[DFT (LDA)] cubic Pd3 V1 (Pm-3m), parallel spin configuration: electronic density of states near the Fermi level (within about 0.4 eV) = 1.009 states/eV per atom, spin polarisation near the Fermi level = 73.89 %, maximum site-projected spin moment = 1.194 μ_B
[DFT (r2SCAN)] orthorhombic Ga2 In1 La1 Pd1 (Imm2) (remark: doubtful): lattice parameter c = 11.03 Å
[DFT-PBEsol] MnAl2Ge (Cmcm), spins alternating (001) planes: magnetic moment per atom = 0.0 Bohr magnetons per atom
[rev-vdW-DF2] monoclinic C6H5NTe3 (P2_1/m), under 1 GPa (remark: doubtful): electronic density of states near the Fermi level (within about 0.4 eV) = 0.145 states/eV per atom
[SevenNet-l3i5 (machine-learned potential)] cubic Cu16 Rh4 Ta3 Ti1 (P-43m), under 4 GPa: V/N = 13 Å^3/atom
[hybrid DFT (HSE06)] trigonal Ba1 K2 Mn1 O8 V2 (P-3m1): magnetic moment per atom = 0.4 Bohr magnetons per atom
[N12] rhombohedral Al1 Co3 Y2 (R-3m): V/N = 16 Å^3/atom
[DFT-PBEsol] orthorhombic Co3 Cu1 Hf8 (C222): electronic density of states near the Fermi level (within about 0.4 eV) = 1.147 states/eV per atom
[N12] trigonal Hg7 Mg1 S4 Se4 (P3m1), +1.2% isotropic strain within the (11-20) plane: elastic strain energy = 1.559 meV atom⁻¹, mean in-plane stress (negative in compression) = 0.863 GPa
[DFT (r2SCAN)] trigonal Hg1 S1 Se1 Zn1 (P3m1), -3% isotropic strain within the (10-10) plane: V/N = 24 Å^3/atom
[CHGNet 0.3.0 (machine-learned potential)] B19 WIr (Pmma), shear strain of +1.12% between the [001] and [100] directions: elastic strain energy = 0.222 meV atom⁻¹, shear stress τ = 0.416 GPa
[PET-OMat-S (machine-learned potential)] YIr2Si2 (P4/nmm), +2.4% uniaxial strain along [001]: elastic strain energy = 5.103 meV atom⁻¹, stress along the uniaxial loading direction (positive for tension) = 3.989 GPa
[OFR2] tetragonal Cs5 Cu1 O2 Te1 (P4/mmm): V/N = 36 Å^3/atom
[TM] cubic Cd6 O8 Ti1 (Fm-3m): V/N = 14 Å^3/atom
[DFT (LDA)] bcc Fe (Im-3m), -0.8% uniaxial strain along [111]: electronic density of states near the Fermi level (within about 0.2 eV) = 0.984 states/eV per atom, ⟨vF⟩ = 4.265 10⁵ m/s, spin polarisation near the Fermi level = 36.00 %, maximum site-projected spin moment = 2.009 μ_B, MAE (positive for easy axis) = -0.004 meV atom⁻¹, magneto-crystalline anisotropy energy (MAE) per volume (positive values favour an easy axis) = -0.063 MJ/m³ [observed: unstrained Fe (Im-3m): ordered moment = 2.18 μB (for Fe, net of 3d and 4s parts, neutron diffraction), magnetic anisotropy constant = 0.0472 MJ/m³ (300 K)]
[HISS] cubic Au1 W3 (Pm-3n), uniaxially strained by +0.8% along [111] (remark: doubtful): electronic density of states near the Fermi level (within about 0.2 eV) = 0.583 states/eV per atom